With rev-vdW-DF2, we obtain for CH3CH(CH)NCH/CoAl(110) with mixed Al/Co termination a net Bader charge on the adsorbate of -1.63 e, a work function change on adsorption (one adsorbate per 0.91 nm²) of -0.74 eV and a highest harmonic wavenumber of the adsorbate of 3021 cm-1. Calculations on Ge (Fd-3m) with B on 3.12% of the Ge sites (1.4×10²¹ cm⁻³) (periodic array of neutral dopants, at the undoped r2SCAN lattice, no spin-orbit coupling, conduction band edge taken at L) with HSE06 on r2SCAN geometries (remark: this method missed its lab check; the band edge that is followed isn't the host's outermost in this method) yield a theoretical change in the band gap on doping (between the host-like band edges) of -0.089 eV. Calculations on the (V_As–H_i) defect complex in CuAu-type In0.5Ga0.5As (In and Ga in alternate (001) planes (the real alloy is mostly random), charge 0, Cs symmetry) with DFT-r2SCAN (remark: the structure may be metastable in r2SCAN) yield a bond length H-Ga (at the defect, 64-site cell, one k-point) of 1.573 Å and a net spin moment of 0 μB. Calculations on perovskite SrHfO3 with 1 Ga for Hf and 1 F for O in 8 formula units (lowest arrangement found, stress-free, space group P1, pseudocubic axes a ≤ b ≤ c, single domain at 0 K and fixed strain) with r2SCAN+rVV10 with PBEsol's Born charges and ε∞ (remark: not checked against measurements) yield a permittivity between fields of ±1 MV/cm (along c) of 27.6, a polarization induced by 1 MV/cm (along c, in the stiffer sense) of 2.35 μC/cm², an energy density stored at 1 MV/cm (along c, in the stiffer sense) of 1.17 J/cm³, a polarization induced by 1 MV/cm (along c, in the softer sense) of 2.36 μC/cm² and an energy density stored at 1 MV/cm (along c, in the softer sense) of 1.18 J/cm³.